First-principles data

LDA predicts that InAl5P2As4 (#156) (at 2 gigapascals) has an electron effective mass of 0.33 electron masses.
r2SCAN gives Zr2AuAg (Pmma) a density of states within about 0.2 eV of the Fermi level of 0.529 states/eV per atom.
PBEsol gives La2ZnIrO6 (#14) a volume of 12.4 Å³ per atom.
PET-MAD-S 1.6 (machine-learned potential) gives Fr2Pt2Br3Cl3 (R-3m) a formation energy of -1.16 eV per atom.
HSE06 gives Nb2VPt (#131) (↑↓↑↓ spin stacking of (100) planes) a magnetic moment of 0.00 μB per atom.
LDA predicts that Zr3Pt2Si4 (#12) ((010) plane strained biaxially by -0.75%) has a density of states within about 0.2 eV of the Fermi level of 0.300 states/eV per atom.
GW (G0W0@HSE06) gives GeCl3 (#148) (at 1 gigapascals) (remark: doubtful: the result may owe much to the strain of another method's geometry) a reflectance at 589 nm of 6.896 %, a refractive index at 589 nm of 1.712, a refractive index at 193 nm of 2.030 and an extinction coefficient at 193 nm of 0.000.
PBEsol predicts that URh5Al2 (I4/mmm) has a density of states within about 0.2 eV of the Fermi level of 0.755 states/eV per atom.